First-principles data

We ran DFT (r2SCAN) on an ordered alloy formed by replacing 1 out of every 16 W atoms with Os in tungsten (space group Im-3m) (neutral W15Os cell of symmetry Pm-3m, in tension along [100], other stresses relaxed) and found that its dilatation at 15% applied strain in tension is 4.5 %.